Calculated properties

According to r2SCAN+D4, orthorhombic NbO₂Br [Pnma, orthorhombic] has a theoretical density of 4.85 g/cm^3 and a formation energy with respect to competing phases of -9 meV atom⁻¹.
At the r²SCAN level, SmVO4 [P21/c] shows a theoretical density of 5.67 g/cm^3.